Ti2CBr2 (space group P-3m1); r²SCAN+D4; atomic volume: 17.3 Å3/atom
CuBS2 (space group Cc), (110) slab; r²SCAN; γ_surf: 0.27 J/m2